Calculated properties

At the r2SCAN with spin–orbit coupling level, electrons in KAsF6 (space group R-3) shows a peak relaxation-time-normalized power factor at 300 K of 3.8 ×10¹⁰ W/(m K² s), a peak relaxation-time-normalized power factor at 600 K of 10 ×10¹⁰ W/(m K² s) and a peak relaxation-time-normalized power factor at 900 K of 17 ×10¹⁰ W/(m K² s).
At the HSE06 with spin–orbit coupling level, electrons in Cu2GaAlSe2S2 (space group C2) shows a peak relaxation-time-normalized power factor at 300 K of 1.7 ×10¹⁰ W/(m K² s), a peak relaxation-time-normalized power factor at 600 K of 6.2 ×10¹⁰ W/(m K² s) and a peak relaxation-time-normalized power factor at 900 K of 16 ×10¹⁰ W/(m K² s).